Simulation summary

Within r2SCAN shifted to the HSE06 gap, ErCrO<sub>4</sub>(OH) (P2<sub>1</sub>/c) is found to have a refractive index at long wavelengths of 2.10, an electronic permittivity of 4.42, a refractive index at 589 nm of 2.19, a birefringence at long wavelengths of 0.038, a birefringence at 589 nm of 0.042 and a Abbe number of 17.
Within r2SCAN+rVV10 shifted to the HSE06 gap, K<sub>2</sub>ScPuTe<sub>4</sub> (P2/m) is found to have a refractive index at long wavelengths of 2.55, an electronic permittivity of 6.48, a refractive index at 589 nm of 2.85, a birefringence at long wavelengths of 0.283, a birefringence at 589 nm of 0.515 and an onset of direct absorption at 1 per μm of 1.92 eV.